An H atom (of a hydroxyl; nearest O at 0.989 and 1.70 Å; its O has Zn at 1.92 Å (which has 3 O), Zn at 2.15 Å (5 O), In at 2.18 Å (7 O)) at interstitial H (charge -1; as a hydroxyl; nearest metals Zn at 2.5 Å, Zn at 2.6 Å, In at 2.6 Å, In at 2.8 Å and Ga at 2.9 Å) in amorphous InGaZnO4 was studied in r2SCAN meta-GGA (remark: such values missed their lab check, which had only other elements; a learned potential made the glass; metals trap two of the electrons, and in HSE06 such forms are almost never as stable as charge +1; includes a lasting rearrangement of the glass), where its NQCC C_Q for ²H equals 0.215 MHz and its EFG asymmetry parameter η equals 0.06.
Within r2SCAN+rVV10, OH/H2O-terminated GaN(0001) (3:1, one ligand on every top Ga) after OH-to-Cl exchange at 8.6 sites/nm² (1.05 nm² slab cell) (remark: a rebuilt layer, which a real surface needn't reach; from a provisional projection; the polar slab has an unscreened field; the starting surface has a lower form) is found to have a baseline mean ICOHP per surviving Ga–N back bond, prior to modification, surface Ga that goes on to bond 1 added Cl of -5.71 eV and a post-modification mean ICOHP of surviving back bonds to N at surface Ga bonded to 1 added Cl of -5.60 eV.
the Σ5 (210)[001] symmetric tilt CSL boundary in L1₂ Al3Sc with Al substituted by Mo (energetically preferred site, 1.12 nm² of boundary area per solute atom) was studied in r2SCAN meta-GGA, where its r_min(Mo–Al) measured from the solute equals 2.67 angstrom, its r_min(Mo–Sc) measured from the solute equals 2.93 angstrom and its Voronoi volume V_V of solute Mo equals 15.9 Å^3.
Within HSE06 hybrid DFT, V_O + 2 F near the a-HfO2/a-InGaZn4O7 interface (distance from interface 1 into the amorphous HfO2: 1.0 Å) (remark: one site in one model; the defect moves or rebonds away from this site; a lower structure may be missing; not checked against measurements) is found to have a ΔE_pass relative to F2 molecules, E_F at mid-gap of a-InGaZn4O7 (negative = exothermic) of -3.98 eV and a ΔE_rxn for passivation from 2 HF releasing H2 (exothermic negative), at mid-gap E_F of amorphous InGaZn4O7 of 1.83 eV.
Within ωB97X-D3(BJ), gaseous InCl2(NHtBu)⁻ (doublet, anion of: (tert-butylamido)dichloroindium) is found to have a zero-point vibrational energy (ZPVE) of 3.791 eV.
MgCu2-type Al2Sr (at the r2SCAN equilibrium geometry) was studied in GGA-PBEsol, where its ρ₀ × λ, isotropic constant electron mean free path equals 12.9 ×10⁻¹⁶ Ω m².
Within r2SCAN meta-GGA, V_O near the orthorhombic Hf0.5Zr0.5O2(100)/amorphous SiO2 interface (5.0 Å into the amorphous SiO2 from interface 1, total charge 0, reaction: Si-Si + H2O → Si-OH + H-Si) (remark: one path at one site in one model; may include a change elsewhere in the stack; not checked against measurements) is found to have a TS energy referenced to the separated reactants, neutral site and gas-phase H2O of 0.89 eV.
Within LAK on r2SCAN geometries, an In atom (bonded to 6 O at 2.11 to 2.46 Å) in non-crystalline In–Ga–Zn oxide with [In]:[Ga]:[Zn] = 4:1:1 (defect-free quenched configuration #3) (remark: such values missed their lab check, which had only other elements; a learned potential made the glass) is found to have a nuclear quadrupole interaction constant C_Q(¹¹⁵In) of 261 MHz.